Simulation summary

[RPBE ΔSCF on r2SCAN+rVV10 geometries] Si-terminated bare CoSi2(111) surface (outermost trilayer Si-Co-Si), Sn atom (bonded to 2 Cl, and to Si of the surface) of intact adsorbed SnCl4, surface coverage 0.91 nm⁻² (remark: not checked against measurements; partly dissociated, with a bond stretched by over 18%; at best metastable, as a reacted form is lower): XPS chemical shift of Sn 3d5/2 vs. Sn bonded to 4 Cl in SnCl4(g) (adsorbate-free surface work function added) = -3.50 eV
[PBEsol ΔSCF on r2SCAN+rVV10 geometries] amorphous SiO2 with 4.1 OH per nm², Sn atom (in Cl2Sn; bonded to 2 Cl, and to 2 O of the surface) of the adsorbed product of the step O-H* + O-SnCl3* → (O)2SnCl2* + HCl (earlier: SnCl4 binds at O-H and loses Cl as HCl), coverage 0.69 per nm² (remark: not checked against measurements; one small patch, and a learned potential made the glass; the surface is metastable, as it has a lower form; the product may have lower forms): Sn 3d5/2 CLS relative to Sn coordinated to 4 Cl in an isolated SnCl4 molecule = -0.92 eV